Simulation summary

amorphous mixed oxide of indium, gallium and zinc in the atomic proportions 1:3:6, O atom (neighbours Ga at 1.95 Å (which has 5 O), In at 2.10 Å (5 O), Zn at 2.13 Å (4 O), Zn at 2.13 Å (4 O); 3.1 Å from the defect) at an O vacancy holding one H (charge +1; as H on metal; the missing O was bonded to 3 In and 1 Zn; nearest metals In at 2.2 Å, In at 2.5 Å, Zn at 2.5 Å, In at 2.5 Å and In at 3.0 Å) by LAK ΔSCF on r2SCAN geometries (remark: not checked against measurements; a learned potential made the glass; without the cell's charged background, about 0.2 eV higher per unit of positive charge) => XPS chemical shift ΔE_b of the O 1s level relative to its mean in the defect-free film 0.27 eV
bare cubic TaN(100), distorted, O atom (bonded to C and Si, and to Ta of the surface; O-C 1.44 Å, O-Si 1.70 Å, O-surface Ta 2.23 Å) of intact adsorbed Si(OEt)4, coverage 0.65 per nm² by r2SCAN ΔSCF on r2SCAN+rVV10 geometries (remark: not checked against measurements; the thin slab distorts; the surface is metastable, as it has a lower form; the slab is probably too thin, so it may be 0.4 eV off; the hole is probably overscreened in this small cell) => core-level O 1s binding-energy shift (relative to O bonded to C and Si in gaseous Si(OEt)4, after adding the adsorbate-free surface's work function) -0.30 eV, final-state (screening) part of the O 1s shift (relative to O bonded to C and Si in gaseous Si(OEt)4, after adding the adsorbate-free surface's work function) -2.12 eV
germanium (Ge), substitutional Sb dopant paired with the O interstitial, at the measured lattice, charge +1, atom: O with 2 Ge at 1.79 to 1.80 Å, part of the defect by HSE06 ΔSCF on r2SCAN geometries (remark: such values missed their lab check; one k-point can split like atoms by about 0.3 eV) => O 1s core-level binding energy shift relative to interstitial O in charge state 0 0.33 eV
hydroxylated wurtzite ZnO(10-10), with 3.0 terminal OH, 3.0 bridging OH and 3.0 H2O per nm², O atom (in C2H3O2; bonded to C, and to Zn of the surface) of reacted acetic acid (split into C2H3O2 (on Zn) and H (on O)), coverage 0.75 per nm² by HSE06 ΔSCF on r2SCAN+rVV10 geometries (remark: not checked against measurements; other products may be lower) => chemical shift ΔE_b of the oxygen 1s binding energy relative to oxygen bonded to carbon in AcOH vapour -1.89 eV
amorphous In-Ga oxide (In:Ga = 3:1), O atom (of a hydroxyl; neighbours In at 2.18 Å (which has 6 O), In at 2.20 Å (6 O), In at 2.24 Å (6 O); H at 1.022 Å; 1.02 Å from the defect) at interstitial H (charge +1; as a hydroxyl; nearest metals In at 2.4 Å, In at 2.4 Å, In at 2.8 Å, In at 2.9 Å and In at 2.9 Å) by LAK ΔSCF on r2SCAN geometries (remark: a learned potential made the glass; without the cell's charged background, about 0.2 eV higher per unit of positive charge) => XPS chemical shift ΔE_b of the O 1s level relative to its mean in the defect-free film 1.28 eV
orthorhombic Hf0.5Zr0.5O2 between W(001) electrodes with 6.0 more O per nm², O atom (bonded to 1 Si at 1.70 Å, 2 Hf at 2.19 to 2.28 Å and 1 Zr at 2.33 Å; bonded to the added Si; 4.4 Å into the orthorhombic Hf0.5Zr0.5O2 from the electrode's outer plane that the polarization points towards) at Si on Zr's site (3.5 Å into the orthorhombic Hf0.5Zr0.5O2 from the electrode's outer plane that the polarization points towards) in a stack by PBEsol ΔSCF on r2SCAN geometries (remark: atoms' shifts narrowly missed their lab check; one small model of the interface; the stack has a lower, rebuilt form; atoms move off their sites; the shift's zero is unsure by a few tenths of an eV) => ΔBE O 1s vs. the mean reference line at 3 to 5.5 Å from the metal in pristine o-Hf0.5Zr0.5O2 1.63 eV, initial-state part of the O 1s shift (relative to the mean line 3 to 5.5 Å from the metal in the orthorhombic Hf0.5Zr0.5O2 without the defect) 1.14 eV, final-state (screening) part of the O 1s shift (relative to the mean line 3 to 5.5 Å from the metal in the orthorhombic Hf0.5Zr0.5O2 without the defect) 0.49 eV
amorphous mixed oxide of indium, gallium and zinc in the atomic proportions 5:1:3, O atom (of a hydroxyl; neighbours Ga at 1.87 Å (which has 4 O), In at 2.18 Å (5 O); H at 0.990 Å; 0.99 Å from the defect) at interstitial H (charge +1; as a hydroxyl; nearest metals In at 2.5 Å, Ga at 2.5 Å, Zn at 2.9 Å, In at 2.9 Å and In at 3.1 Å) by HSE06 ΔSCF on r2SCAN geometries (remark: a learned potential made the glass; includes a lasting rearrangement of the glass; without the cell's charged background, about 0.2 eV higher per unit of positive charge) => XPS chemical shift ΔE_b of the O 1s level relative to its mean in the defect-free film 1.76 eV
monoclinic gallium oxide, substitutional Ge on the Ga site paired with the H interstitial, charge 0, on the Ga site with 4 O at 1.84 to 1.87 Å, atom: O with 3 Ga at 1.85 to 1.95 Å, 2.3 Å from the defect by HSE06 ΔSCF on r2SCAN geometries (remark: such values missed their lab check) => O 1s core-level shift relative to the same site in the perfect crystal -0.23 eV, O 1s BE shift referenced to the mean over O sites in the pristine host -0.46 eV
monoclinic ZrO2 (P21/c), C on O's site next to Mg on Zr's site, charge -2, on the O site with 3 Zr at 2.05 to 2.16 Å, atom: O with 2 Zr at 2.01 to 2.14 Å and 1 Mg at 2.06 Å, 2.1 Å from the defect by HSE06 ΔSCF on r2SCAN geometries (remark: such values missed their lab check) => O 1s core-level shift relative to the same site in the perfect crystal -0.79 eV, O 1s BE shift referenced to the mean over O sites in the pristine host -1.04 eV
rhombohedral perovskite lanthanum aluminate, substitutional Si on the Al site paired with substitutional Sr on the La site, charge 0, atom: O with 1 Si at 1.81 Å, 1 Al at 2.00 Å, 3 La at 2.53 to 2.69 Å and 1 Sr at 2.86 Å, 1.8 Å from the defect by PBEsol ΔSCF on r2SCAN geometries (remark: such values missed their lab check) => O 1s core-level binding energy shift from the defect-free crystal 0.34 eV
SiO2 on the (001) surface of Si0.75Ge0.25 constrained in plane to the silicon lattice, O atom (bonded to 2 Si at 1.64 to 1.66 Å with an angle of 161°; 2.6 Å from the defect's centre; 2.9 Å into the amorphous SiO2 from the interface) at an O vacancy (charge 0; 2.2 Å into the amorphous SiO2 from the interface) in a stack by HSE06 ΔSCF (remark: atoms' shifts narrowly missed their lab check; one small model of the interface; the alloy is an ordered stand-in) => E_B − ⟨E_B⟩ for O 1s (average taken inside the amorphous SiO2 without the defect) -0.23 eV
hydroxylated α-Al2O3(0001) termination with 15.3 μ-OH/nm², O atom (in a molecule with no bond to the surface; bonded to C and Si; accepting an H bond from O; one of 3 alike) of intact adsorbed SiPh(OMe)3, at a coverage of 0.73/nm² by r2SCAN ΔSCF on r2SCAN+rVV10 geometries (remark: not checked against measurements) => core-level O 1s binding-energy shift (relative to O bonded to C and Si in gaseous SiPh(OMe)3) -0.33 eV, initial-state part of the O 1s shift (relative to O bonded to C and Si in gaseous SiPh(OMe)3) 0.55 eV, final-state (screening) part of the O 1s shift (relative to O bonded to C and Si in gaseous SiPh(OMe)3) -0.88 eV